Calculated properties

PF₃ adsorbed on Ru(0001) with an O precoverage of 7.5 nm⁻², simulation cell of 1.59 nm² in the surface plane by rev-vdW-DF2 (remark: this method missed its lab check on clean surfaces) => chemisorption or physisorption energy (negative if bound) -1.62 eV
SiCl₄ adsorbed on the bare (111) surface of Si in a (2×2) adatom plus rest-atom reconstruction, adsorbed without dissociation, 0.65/nm² by RPA+rSE@PBEsol//r2SCAN+rVV10 (remark: not checked against measurements; at best metastable, as a reacted form is lower in r2SCAN+rVV10) => E_slab+ads − E_slab − E_ads,free -0.45 eV
adsorbed Mo(CO)₆ on bare Ni(111), adsorbed without dissociation, 1.20/nm² by r2SCAN+rVV10 (remark: this method missed its lab check; at best metastable, as a reacted form is lower in r2SCAN+rVV10) => E_slab+ads − E_slab − E_ads,free -2.83 eV
SH adsorbed on the hydroxylated (0001) surface of α-Al₂O₃, with 15.3 bridging OH groups per nm², adsorbed without dissociation, 0.73/nm² by r2SCAN+rVV10 (remark: not checked against measurements) => E_slab+ads − E_slab − E_ads,free -0.60 eV
HfCl₄ adsorbed on low-cristobalite SiO₂(101) with a surface F density of 4.9 nm⁻², adsorbed without dissociation, 0.61/nm² by RPA+rSE@PBEsol//r2SCAN+rVV10 (remark: not checked against measurements) => E_slab+ads − E_slab − E_ads,free -0.42 eV
Al(C2H5)3 adsorbed on Al-terminated θ-CuAl2(001) precovered with 2.2 dmap per nm², 1.83 nm² cell, dmap: 1-dimethylamino-2-propoxide by optB88-vdW//rev-vdW-DF2 (remark: the same calculation in rev-vdW-DF2 missed its lab check on clean surfaces; the surface itself rearranges; it may split as it lands) => chemisorption or physisorption energy (negative if bound) -1.27 eV
MeNH2 adsorbed on bare anatase TiO2(101), adsorbed without dissociation, 0.86/nm² by RPA+rSE@PBEsol//r2SCAN+rVV10 (remark: this method missed its lab check) => E_slab+ads − E_slab − E_ads,free -1.59 eV
AlMe2Cl adsorbed on bare MgO(100), coverage 0.71 per nm², intact by HSE06-D3//r2SCAN+rVV10 (remark: not checked against measurements; counts from the monomer, though the vapour can be largely dimers) => E_slab+ads − E_slab − E_ads,free -2.61 eV
AlMeCl2 adsorbed on β-Si3N4(0001) with 6.0 NH2 and 6.0 NH per nm², adsorbed without dissociation, 0.67/nm² by RPBE-D3//r2SCAN+rVV10 (remark: not checked against measurements; counts from the monomer, though the vapour can be largely dimers) => E_slab+ads − E_slab − E_ads,free -1.93 eV
H atom adsorbed on bare TiC(100), surface coverage 0.82 /nm² by RPBE (remark: the same calculation in r2SCAN+rVV10 missed its lab check) => E_slab+ads − E_slab − E_ads,free -2.63 eV, adsorption energy per half H₂ molecule consumed, free H₂ as reference -0.34 eV
CH₃NH₂ on Si-terminated CoSi₂(111) by RPBE//rev-vdW-DF2 (remark: the same calculation in rev-vdW-DF2 missed its lab check) => chemisorption or physisorption energy (negative if bound) -0.58 eV, formation energy w.r.t. CH₄(g) + NH₃(g) + H₂(g) 0.58 eV
SF4 adsorbed on bare Ge(100), with buckled dimers (p(2×2)), coverage 0.78 per nm², intact by ωB97M-V//r2SCAN+rVV10 (remark: the same calculation in r2SCAN+rVV10 missed its lab check; at best metastable, as a reacted form is lower in r2SCAN+rVV10) => E_slab+ads − E_slab − E_ads,free -0.31 eV
MeOH adsorbed on amorphous HfO2 with 6.7 F per nm², adsorbed without dissociation, 0.84/nm² by ωB97M-V//r2SCAN+rVV10 (remark: not checked against measurements; one small patch, and a learned potential made the glass; the surface is metastable, as it has a lower form; a bond of the surface opens) => E_slab+ads − E_slab − E_ads,free -1.46 eV
atomic Zn adsorbed on Mo(110) by rev-vdW-DF2 (remark: this method missed its lab check) => chemisorption or physisorption energy (negative if bound) -1.49 eV, formation energy against Zn(s) -0.39 eV
NH₃/Ir(111) (methylcyclopentadienyl precoverage 1.2 nm⁻²), simulation cell of 1.61 nm² in the surface plane by optB88-vdW//rev-vdW-DF2 (remark: the same calculation in rev-vdW-DF2 missed its lab check on clean surfaces) => chemisorption or physisorption energy (negative if bound) -1.05 eV
Rh(EtCp)(chd) adsorbed on Rh(111), chd: 1,3-cyclohexadiene by RPBE//rev-vdW-DF2 (remark: the same calculation in rev-vdW-DF2 missed its lab check) => chemisorption or physisorption energy (negative if bound) 0.54 eV, formation energy E_f with respect to solid rhodium and gaseous CH₄ and H₂ 16.00 eV
Mo/N-terminated β-Mo₂N(001) with adsorbed N₂ by r2SCAN+rVV10//rev-vdW-DF2 (remark: the same calculation in rev-vdW-DF2 missed its lab check) => chemisorption or physisorption energy (negative if bound) -1.52 eV, energy of formation from NH₃(g) and H₂(g) 0.47 eV
adsorbed HfF₄ on bare Co(0001), adsorbed without dissociation, 1.19/nm² by r2SCAN+rVV10 (remark: this method missed its lab check) => E_slab+ads − E_slab − E_ads,free -0.91 eV
SiO on the γ-TiAl(110) surface terminated by Al by r2SCAN+rVV10//rev-vdW-DF2 (remark: the same calculation in rev-vdW-DF2 missed its lab check; some starts fell apart, so it may be short-lived; the slab's lower magnetic state isn't used) => chemisorption or physisorption energy (negative if bound) -3.29 eV, formation energy w.r.t. H₂O(g) + SiH₄(g) + H₂(g) -1.54 eV
HfCl₄/GaN(0001) with NH₂ and NH₃ on the top-layer Ga atoms in a 3:1 ratio, adsorbed without dissociation, 0.95/nm² by ωB97M-V//r2SCAN+rVV10 (remark: not checked against measurements; the slab has an unscreened polarization field) => E_slab+ads − E_slab − E_ads,free -1.82 eV
GaEt3 adsorbed on hydroxylated rutile SnO2(110), with 4.7 terminal OH and 4.7 bridging OH per nm², adsorbed without dissociation, 0.78/nm² by rev-vdW-DF2//r2SCAN+rVV10 (remark: not checked against measurements; the gap nearly closes, so it's sensitive to the cell and method; depends on the slab's thickness; at best metastable, as a reacted form is lower in r2SCAN+rVV10) => E_slab+ads − E_slab − E_ads,free -0.83 eV
adsorbed BCl₃ on bare Ta(110), adsorbed without dissociation, 0.81/nm² by r2SCAN+rVV10 (remark: this method missed its lab check; at best metastable, as a reacted form is lower in r2SCAN+rVV10) => E_slab+ads − E_slab − E_ads,free -2.56 eV
SiCl4 adsorbed on AlN(0001), with three F for every four top Al atoms, coverage 1.00 per nm², intact by ωB97M-V//r2SCAN+rVV10 (remark: not checked against measurements; the slab has an unscreened polarization field; at best metastable, as a reacted form is lower in r2SCAN+rVV10; a bond of the surface opens) => E_slab+ads − E_slab − E_ads,free -1.32 eV
EtNH2 adsorbed on a free monolayer of MoS2, adsorbed without dissociation, 0.72/nm² by rev-vdW-DF2//r2SCAN+rVV10 (remark: not checked against measurements) => E_slab+ads − E_slab − E_ads,free -0.32 eV